First-principles data

Calculations on Zr substituting for Al (Zr_Al) in beta1-Cu3Al in No. 225 (1/8 substitution) with DFT (r2SCAN) yield a density of states within about 0.4 eV of the Fermi energy of 0.328 states/eV per atom.

With OFR2, we obtain for Au substituting for Pt (Au_Pt) in orthorhombic Al6 Cu1 Pt1 in No. 47 (doped with 16.7% gold) a density of states within about 0.4 eV of the Fermi energy of 0.337 states/eV per atom.

With DFT (PBEsol), we obtain for cubic Cl6 K1 Re1 in No. 225 a magnetic moment of 0.2 μB per atom.

With DFT (PBEsol), we obtain for Nb substituting for Ba (Nb_Ba) in cubic BaSnO3 (1/8 substitution) (remark: doubtful) a total magnetic moment per cell of 1.296 Bohr magnetons and a maximum spin magnetic moment on a single atom of 0.586 Bohr magnetons.